Computed values

crystal	symmetry	case	functional	remark	result
monoclinic AgAl4CuSi2Sr2	C2	-	SG4	-	volume 20 Å³ per atom
tetragonal Al2As3Ga4P3	P-4m2	+1.5% uniaxial deformation along [100]	r²SCAN	-	volume 22 Å³ per atom
InGaAl2P4	Cm	-1.5% biaxial strain in the (001) plane	HSE06	-	theoretical smallest direct gap 2.494 eV
orthorhombic bromine pentafluoride	Cmc2_1	under 1.5 GPa pressure	HSE06+D3(BJ)	-	theoretical smallest direct gap 5.735 eV
rhombohedral B6GaTi2	R-3m	-	r2SCAN+SOC	-	density of states within about 0.2 eV of the Fermi level 0.189 states/eV per atom
trigonal Al3Ga3S3Se2Te	P31m	+1% biaxial strain parallel to (0001)	DSH+SOC	-	theoretical smallest direct gap 2.554 eV
tetragonal CuGaNiPd	I-4m2	-	PBEsol	-	density of states within about 0.2 eV of the Fermi level 0.294 states/eV per atom; mean Fermi velocity 8.046 10⁵ m/s; shear modulus (Hill average) 63.11 GPa; Young's modulus (Hill average) 170.1 GPa; elastic constant C11 243.3 GPa; elastic constant C12 149.5 GPa
rhombohedral AlBP2	R3m	-	TASK	-	theoretical band gap 1.2 eV
tetragonal CuNiP	P4/nmm	-	HISS	-	theoretical band gap 0.0 eV
monoclinic AlInS6Si2	Cm	+1.2% uniaxial deformation along [100]	MACE-MPA-0+D3(BJ) (machine-learned potential)	-	energy relative to the unstrained cell 0.362 meV/atom; uniaxial stress, positive in tension 0.433 GPa
chalcopyrite CuAlSe2	I-42d	-	SCAN	doubtful: it includes the strain energy of another functional's geometry	formation energy -0.7 eV per atom
Ag2ZnSiSTe3	Cm	on the lattice of Ag2CdSiSTe3	PET-OMAD-S (machine-learned potential)	without LO-TO splitting	highest zone-center phonon 410 cm⁻¹
trigonal ORb6Te2	P-3m1	-	PBEsol	-	static dielectric constant 10
rhombohedral RbSSeY	R3m	-	PET-OMAD-S+D3(BJ) (machine-learned potential)	-	lowest optical phonon at the zone centre (negative if imaginary) 83.24 cm⁻¹
rhombohedral S3SeTe3Zn7	R3m	-	PET-OMat-S (machine-learned potential)	without LO-TO splitting	highest zone-center phonon 311 cm⁻¹
rhombohedral BiLu2O6Sb	R3	+1% biaxial strain parallel to (0001)	r²SCAN	doubtful	static dielectric constant 9
rhombohedral Al7As2Sb5	R3m	+2% uniaxial deformation along [11-20]	PET-OMAD-S (machine-learned potential)	-	lowest optical phonon at the zone centre (negative if imaginary) 31.02 cm⁻¹
cubic Al4BaSr	F-43m	-	PBEsol	-	density of states within about 0.2 eV of the Fermi level 0.542 states/eV per atom; Drude plasma energy (mean over directions) 4.725 eV; resistivity times mean free path, ρλ (mean over directions) 14.37 10⁻¹⁶ Ω m²
monoclinic CdLi2Se3SnTe	Cm	-	MACE-MPA-0 (machine-learned potential)	-	shear modulus (Hill average) 12.60 GPa; Young's modulus (Hill average) 32.62 GPa; highest zone-centre vibration of the computed cell 330.5 cm⁻¹; energy of mixing from Li2CdSnTe4 and Li2CdSnSe4 in the I-42m structure 6.433 meV/atom; Poisson's ratio (Hill average) 0.294; longitudinal speed of sound in a polycrystal 3.125 km/s
orthorhombic Ag2Si	Immm	-	r²SCAN	without LO-TO splitting	highest zone-center phonon 157 cm⁻¹
zinc-blende gallium arsenide	-	+2.4% uniaxial deformation along [111]	MS2	-	energy relative to the unstrained cell 5.500 meV/atom; uniaxial stress, positive in tension 3.177 GPa
tetragonal Al2AsBP2	I-4m2	-	r²SCAN	-	density 3.087 g/cm³; mean distance to the nearest neighbour 2.236 Å; lattice constant a 3.656 Å; lattice constant c 16.23 Å; mean distance from the B site to its 4 nearest neighbours 2.121 Å
copper molybdate-III	P-1	-4.5% biaxial strain parallel to (010)	HLE17	not the ground state	largest spin moment on one atom 0.587 μB
cubic HNa3S	Pm-3m	-	PBEsol	-	hole mass (harmonic mean over directions) 1.363 m_e; shear modulus (Hill average) 23.72 GPa; Young's modulus (Hill average) 56.58 GPa; elastic constant C11 67.52 GPa; elastic constant C12 12.31 GPa
orthorhombic Ga5Sb3Se3	Pmm2	-	PET-MAD-S 1.6 (machine-learned potential)	-	shear modulus (Hill average) 21.15 GPa; Young's modulus (Hill average) 52.72 GPa; Poisson's ratio (Hill average) 0.247; longitudinal speed of sound in a polycrystal 3.515 km/s; transverse speed of sound in a polycrystal 2.039 km/s; elastic Debye temperature 221.3 K
trigonal F6LiMoTl	P312	-	r2SCAN+rVV10	-	volume 16 Å³ per atom
tetragonal Al3As8GaIn4	I-4m2	-	PBEsol	-	formation energy -0.3 eV per atom
rhombohedral Ag2CsF6Rh	R-3	+0.8% uniaxial deformation along [11-20]	HSE06	-	theoretical band gap 3.9 eV
Sn6Si3Ge	R3m	-	PBEsol	-	volume 29 Å³ per atom
L12 Fe3Ga	-	+1% biaxial strain parallel to (001)	HSE03	-	magnetic moment 2.1 μB per atom
orthorhombic AgTeTl	Pnma	-	PET-OMAD-S (machine-learned potential)	-	shear modulus (Hill average) 10.04 GPa; Young's modulus (Hill average) 27.93 GPa; Poisson's ratio (Hill average) 0.391; longitudinal speed of sound in a polycrystal 2.492 km/s; transverse speed of sound in a polycrystal 1.053 km/s; elastic Debye temperature 118.3 K
V2Ir3	Immm	at 12 GPa	PET-OMAD-S (machine-learned potential)	-	volume 13 Å³ per atom